Computed values

Calculations on cubic BaCaTi$_2$O$_6$ (Fm-3m, #225) (+3% biaxial strain in the (110) plane, other dimensions held) with GGA-PBEsol (remark: without LO-TO splitting) yield a highest Γ-point phonon frequency of 739 1/cm.
With GFN1-xTB (tight binding), we obtain for rhombohedral ordered Ga$_{0.5}$Al$_{0.5}$As (R3m, #160) (-1.6% biaxial strain in the (0001) plane) an elastic strain energy of 4.850 meV/atom and an average in-plane stress (σ$_{xx}$ + σ$_{yy}$)/2 (tensile > 0) of -2.163 GPa.
Calculations on monoclinic PtCu$_2$Al (C2/m, #12) (-1% uniaxial strain along [100]) with GGA-PBEsol yield a density of states within about 0.2 eV of the Fermi energy of 0.303 states/eV per atom and an average Fermi velocity of 8.365 10⁵ m/s.
With GGA-PBEsol, we obtain for TaAl (Pm-3m) a volume of 16.4 Å³ per atom.